Calculated properties

PBEsol predicts that H atoms randomly occupying interstitial sites in intermetallic RhAl (Pm-3m) (concentration of 2.8 per 100 host sites) has a calculated density of 8.13 g/cm3 and a volume change relative to the perfect crystal with the same number of lattice sites (uncertainty at least 0.5 percentage points) of 1.2 %.

r2SCAN+rVV10 gives 6.25 cat.% Y + 3.12 cat.% Ti co-doped tetragonal Hf0.5Zr0.5O2 (P42/nmc) with compensating O vacancies on 1.56% of O sites (0 GPa, Zr15Hf14Y2TiO63 quasirandom supercell, single configuration) a theoretical density of 7.949 g/cm3 and an effective frequency of the polar phonons of 225 cm^-1.

r2SCAN gives amorphous Ir45Ta55 (a-Ir45Ta55) (spin-unpolarized) (remark: not checked against measurements; a learned potential made the glass) a mass density, ρ of 18.39 g/cm3 and a density of states at the Fermi level of 0.63 states/(eV atom).

r2SCAN+rVV10 predicts that polar orthorhombic (Pca21) Hf0.5Zr0.5O2 with Ga on 6.25% of the cation sites and compensating vacancies on 1.56% of the O sites ((001) film at -2% biaxial strain, one quasi-random Hf15Zr15Ga2O63 cell) has a theoretical density of 8.309 g/cm3 and an effective frequency of the polar phonons of 308 cm^-1.

r2SCAN+rVV10 gives the monoclinic P21/c phase of HfO2 with 12.5% of its cations replaced by cerium atoms grouped on neighbouring sites (Hf28Ce4O64 cell at its equilibrium lattice parameters) a theoretical density of 9.672 g/cm3 and an effective frequency of the polar phonons of 328 cm^-1.

r2SCAN+rVV10 gives Sc-doped tetragonal (P42/nmc) HfO2 with Sc on 6.25% of cation sites and compensating vacancies on 1.56% of O sites (in-plane lattice fixed to the polar phase's (001) plane at 0% biaxial strain, most stable orientation of this phase, one Hf30Sc2O63 special quasirandom structure) (remark: the tetragonal cell is distorted, and is tetragonal only on average) a theoretical density of 10.072 g/cm3 and an effective frequency of the polar phonons of 256 cm^-1.

r2SCAN+rVV10 gives HfO2, tetragonal, S.G. P42/nmc, cation sites 6.25% Al and 6.25% Ta (in-plane lattice fixed to the polar phase's (001) plane at -2% biaxial strain, most stable orientation of this phase, one Hf28Al2Ta2O64 special quasirandom structure) (remark: the tetragonal cell is distorted, and is tetragonal only on average) a theoretical density of 10.202 g/cm3 and an effective frequency of the polar phonons of 287 cm^-1.

r2SCAN+rVV10 predicts that monoclinic (P21/c) HfO2 with Si on 12.5% of the cation sites, with the dopants clustered on neighbouring sites (stress-free, Hf28Si4O64 cell) (remark: the monoclinic phase is strongly distorted) has a theoretical density of 9.547 g/cm3 and an effective frequency of the polar phonons of 293 cm^-1.

r2SCAN+rVV10 gives barium-doped HfO2, monoclinic P21/c polymorph, 3.12% cation-site substitution, 1.56% of O sites vacant as compensation (in-plane lattice fixed to the polar phase's (001) plane at +2% biaxial strain, most stable orientation of this phase, one Hf31BaO63 special quasirandom structure) a theoretical density of 9.995 g/cm3 and an effective frequency of the polar phonons of 338 cm^-1.

PBEsol predicts that C atoms randomly occupying interstitial sites in NiSi2 (nickel silicide) (Fm-3m) (concentration of 12.1 per 100 host sites) (remark: the lattice partly rebuilt itself on relaxing; a cell changed shape, which a film might not allow) has a calculated density of 4.62 g/cm3 and a volume change relative to the perfect crystal with the same number of lattice sites (uncertainty at least 0.5 percentage points) of 9.4 %.

r2SCAN+rVV10 gives wurtzite GaN with Sc on 33.3% of the cation sites (stress-free, one quasi-random Ga32Sc16N48 cell) a theoretical density of 5.123 g/cm3, an effective polar optical phonon frequency in the plane normal to c of 540 cm^-1 and an effective polar phonon frequency along c of 468 cm^-1.

PBEsol gives randomly placed Cl atoms on C sites in WC (P-6m2) (2.9 per 100 lattice sites, or 6% of the C sites) a calculated density of 15.6 g/cm3 and a volume change relative to the perfect crystal with the same number of lattice sites (uncertainty at least 0.5 percentage points) of 2.1 %.

r2SCAN+rVV10 predicts that tetragonal (P42/nmc) HfO2 with Be on 3.12% of the cation sites and compensating vacancies on 1.56% of the O sites (clamped to the polar phase's (001) plane at 0% biaxial strain, in its own lowest orientation, one quasi-random Hf31BeO63 cell) (remark: the tetragonal cell is distorted, and is tetragonal only on average) has a theoretical density of 10.239 g/cm3 and an effective frequency of the polar phonons of 236 cm^-1.

PBEsol predicts that amorphous LiAl (melt-quenched) (remark: a learned potential made the glass) has a mass density ρ of 1.63 g/cm3 and a volume change from the Fd-3m crystal with as many atoms (uncertain by 0.5 points or more) of 8.4 %.

rev-vdW-DF2 predicts that solid Al2(C7H10NO)2(Me)4 (C7H10NO has SMILES [O-]N=C1CC2CCC1C2) (crystal of discrete molecules packed in C2/c, 2 f.u. in the primitive cell) has a crystal density of 1.220 g/cm3 and a lattice parameter along the unique axis of 8.191 angstrom.

rev-vdW-DF2 predicts that solid Zr(C14H25N2)2(NEt2)2 (C14H25N2 has SMILES CC(=NC1CCCCC1)[N-]C1CCCCC1) (molecular crystal, space group P21/c, 4 formula units per primitive cell) has a crystal density of 1.211 g/cm3 and a lattice parameter along the unique axis of 34.721 angstrom.

r2SCAN+rVV10 gives Be-doped wurtzite ZnO with Be on 25% of cation sites ((0001) layer biaxially strained by -3%, one Zn36Be12O48 quasirandom cell, no configurational averaging) a theoretical density of 5.601 g/cm3, an effective polar optical phonon frequency in the plane normal to c of 487 cm^-1 and an effective polar phonon frequency along c of 434 cm^-1.

r2SCAN+rVV10 gives tetragonal (P42/nmc) ZrO2 with Ga on 3.12% of the cation sites, Sc on 3.12% of the cation sites and compensating vacancies on 1.56% of the O sites (stress-free, one quasi-random Zr30GaScO63 cell) a theoretical density of 6.007 g/cm3 and an effective frequency of the polar phonons of 223 cm^-1.

r2SCAN+rVV10 gives HfO2:Sr (Pca2₁, 6.25% cation-site substitution, 3.12% of O sites vacant for charge balance) (0 GPa, Hf30Sr2O62 quasirandom supercell, single configuration) a theoretical density of 10.067 g/cm3 and an effective frequency of the polar phonons of 300 cm^-1.

r2SCAN+rVV10 predicts that Hf0.5Zr0.5O2:Sc (Pca2₁, 6.25% cation-site substitution, 1.56% of O sites vacant for charge balance) ((111) layer biaxially strained by 0%, one Hf15Zr15Sc2O63 quasirandom cell, no configurational averaging) has a theoretical density of 7.964 g/cm3 and an effective frequency of the polar phonons of 308 cm^-1.

r2SCAN+rVV10 predicts that m-phase ZrO2 (P21/c) containing scandium at 3.12% and niobium at 3.12% of all cations (0 GPa, Zr30ScNbO64 quasirandom supercell, single configuration) has a theoretical density of 5.800 g/cm3 and an effective frequency of the polar phonons of 348 cm^-1.

PBEsol gives Sc randomly substituted for Al in intermetallic ScAl (Pm-3m) (12% of Al sites, equivalent to 6.1 per 100 total lattice sites) a calculated density of 3.17 g/cm3 and a volume change relative to the perfect crystal with the same number of lattice sites (uncertainty at least 0.5 percentage points) of 3.3 %.

r2SCAN+rVV10 gives Y-doped wurtzite GaN with Y on 16.7% of cation sites ((0001) layer biaxially strained by -3%, one Ga40Y8N48 quasirandom cell, no configurational averaging) a theoretical density of 6.114 g/cm3, an effective polar optical phonon frequency in the plane normal to c of 539 cm^-1 and an effective polar phonon frequency along c of 505 cm^-1.

r2SCAN+rVV10 predicts that the P21/c monoclinic phase of HfO2 with Si dopants occupying 6.25% of cation sites (0 GPa, Hf30Si2O64 quasirandom supercell, single configuration) has a theoretical density of 9.782 g/cm3 and an effective frequency of the polar phonons of 349 cm^-1.